Calculated properties

TaN in P-6m2, interstitial S, S takes a site of N and pushes that atom out, under 1 bar of S2, if no compound forms; RPBE on rescaled r²SCAN geometries (remark: not checked against measurements; the small cell strains the interstitial, raising its energy); common logarithm of the equilibrium S-to-host atom ratio in solid solution at 100 °C: -86.8; common logarithm of the equilibrium S-to-host atom ratio in solid solution at 400 °C: -50.4; common logarithm of the equilibrium S-to-host atom ratio in solid solution at 800 °C: -33.4
Ta in No. 229, bound vacancy–sulfur pair, exposed to S2 gas at 1 bar, equilibrium vacancy population, compound formation suppressed; r²SCAN (remark: not checked against measurements; beyond the dilute limit, so only a formal value); common logarithm of the equilibrium S-to-host atom ratio in solid solution at 100 °C: 3.1; common logarithm of the equilibrium S-to-host atom ratio in solid solution at 400 °C: 0.1; common logarithm of the equilibrium S-to-host atom ratio in solid solution at 800 °C: -1.2
TaC in Fm-3m, interstitial S, S takes a site of C and pushes that atom out, under 1 bar of S2, if no compound forms; r²SCAN (remark: not checked against measurements; the small cell strains the interstitial, raising its energy); common logarithm of the equilibrium S-to-host atom ratio in solid solution at 100 °C: -90.9; common logarithm of the equilibrium S-to-host atom ratio in solid solution at 400 °C: -52.4; common logarithm of the equilibrium S-to-host atom ratio in solid solution at 800 °C: -34.4